Calculated properties

SevenNet-0 (machine-learned potential) run on Pd3Co (P63/mmc) finished: ΔH_mix from the P63/mmc end members Co and Pd = 55.22 meV/atom